Calculated properties

LDA run on KNa2P [Fm-3m, cubic] finished: bulk modulus B = 29 GPa